Computed values

We ran PBE+D3(BJ) on orthorhombic YLaTe6 (Amm2) (+2.4% biaxial strain parallel to (001)) and found that its longest distance from La to its first shell of neighbours is 3.372 Å and its strain normal to the (001) plane is -1.588 %.